Simulation summary

r²SCAN gives TaWB (#69) a volume of 12.9 Å³ per atom.
r²SCAN predicts that CaHf4N6 (#63) has a volume of 12.6 Å³ per atom.